{"compound": "HF on F-precovered Mo(321) (7.2 F/nm²)", "system": "1.11 nm² cell", "method": "rev-vdW-DF2", "remark": "an adsorbed state may be short-lived", "shortest bond from adsorbate F to surface Mo [Å]": 2.47, "F-H bond length within the adsorbate [Å]": 0.96}
{"compound": "adsorbed Mo(NH2)F6 on β-phase Mo2N(001) with a mixed Mo–N termination", "method": "rev-vdW-DF2", "shortest bond from adsorbate F to surface Mo [Å]": 2.04, "shortest bond from adsorbate N to surface Mo [Å]": 2.16, "longest Mo-F bond length within the adsorbate [Å]": 2.17, "Mo-N bond length within the adsorbate [Å]": 2.23}